1. (CH3)3CNH2* → CH3C(CH2)(CH3)NH2* + H* on Ru(0001) already carrying 2.9 × 10¹⁴ PF3/cm², 1.02 nm² cell: harmonic transition-state theory on optB88-vdW//rev-vdW-DF2 (remark: the same calculation in rev-vdW-DF2 missed its lab check on clean surfaces' barriers; any barrier to entering the layer is left out; may be too fast, as any rise to the separated fragments isn't counted) log10 of the reaction probability per collision from the gas (300 °C, if the layer doesn't block it) 0.0